DFT results

| Crystal | Symmetry | Case | Functional | Remark | Result |
|---|---|---|---|---|---|
| CaNi3Zn2 | P6/mmm | - | revTPSS | doubtful: it includes the strain energy of another functional's geometry | formation energy -0.2 eV per atom |
| InB3AsPSb2 | P1 | - | HSE12 | - | me* 0.26 m_0 |
| KTlPdClBr3 | Pm | - | SCAN+rVV10 | doubtful | hole effective mass (harmonic mean over directions) 1.961 m_0 |
| BaCaSb2N2 | P-4m2 | - | rev-vdW-DF2 | doubtful: it includes the strain energy of another functional's geometry | formation energy -0.3 eV per atom |
| MgZr3C | Pm-3m | - | TM | - | DOS near EF (about ±0.2 eV) 0.523 states/eV per atom |
| SrMgAu2 | P4/mmm | on the lattice of CaMgAu2 | r2SCAN+SOC | doubtful | ⟨vF⟩ 6.836 10⁵ m/s |
| La2Pt2SbAs | C2/m | - | MS0 | - | average volume per atom 24 Å3/atom |
| ZnAt2 | P4_2/nmc | - | rVV10 | - | lowest zone-center optical phonon frequency (negative if imaginary) 22.95 1/cm |
| Co2C | Pnnm | under biaxial strain of -2.25% in the (001) plane | LAK | - | DOS near EF (about ±0.2 eV) 0.898 states/eV per atom; strain energy 12.97 meV atom⁻¹; mean in-plane stress (negative in compression) -10.54 GPa |
| BaEu4Sc | P4/mmm | - | PBEsol | - | DOS near EF (about ±0.2 eV) 1.650 states/eV per atom; spin polarization ratio near the Fermi energy 28.71 %; shear modulus (VRH average) 10.76 GPa; polycrystalline Young's modulus (Hill) 26.69 GPa; C11 29.97 GPa; C12 6.89 GPa |
| BaCaS2 | P63/mmc | - | MACE-MPA-0+D3(BJ) (machine-learned potential) | - | average volume per atom 27 Å3/atom |
| Ag2BrI3 | Pm | - | rVV10 | - | calculated bandgap 0.0 eV |
| K2LaYO4 | P2/m | +2.25% shear strain between [010] and [001] | r2SCAN+D3(BJ) | - | calculated bandgap 4.0 eV |
| CaMg2Se3 | Immm | - | r2SCAN | - | ε(0) 20 |
| Na2Se5 | C2/m | - | PBEsol | - | formation energy -0.5 eV per atom |
| Bi4As2Se3O | Cm | - | PBEsol | - | K0 36 GPa |
| Ga2Al3As5 | Cm | uniaxial [100] strain of -1.6% | HSE06 | - | cell length a 13.11 Å; lattice constant b 4.027 Å; c-axis length 9.831 Å; density 4.347 g/cc; average nearest-neighbor distance 2.442 Å; smallest first-neighbour distance of aluminum 2.440 Å |
| MgCdZn2S4 | R3m | - | r2SCAN | - | calculated Eg (direct) 2.180 eV |
| α-BiFeO3 | - | under biaxial strain of -1% in the (0001) plane | HSE06 | doubtful: two programs disagree under PBEsol | smallest first-neighbour distance of oxygen 1.937 Å |
| NaLiSrSiO4 | I-4 | - | PBEsol | - | lowest zone-center optical phonon frequency (negative if imaginary) 148.6 1/cm; average electronic part of the relative permittivity 3.028; orientationally averaged refractive index in the long-wavelength limit 1.740; birefringence Δn (ne − no) 0.029 |
| Ag2AlBS4 | I-4 | +1.5% (001) biaxial strain, out-of-plane dimension fixed | LDA | - | calculated Eg (direct) 1.895 eV |
| FrLiS | Cmcm | - | PBEsol | - | formation energy -1.0 eV per atom |
| LuMgNO | P4/mmm | under biaxial strain of +1% in the (110) plane | r2SCAN50 | - | calculated Eg (direct) 5.033 eV |
| Y3IrCu2Al3 | P-62m | - | PBEsol | without LO-TO splitting | top zone-centre optical mode 312 1/cm |